Calculated properties

magnesium nitride (Mg3N2) [R-3c], (11-20) slab, 10.8 Å film
functional: HSE06
electron affinity (EA): 1.9 eV

Pb4GeTe5(11-20) slab [R-3m], 8.9 Å film
functional: optB88-vdW
electron affinity (EA): 3.9 eV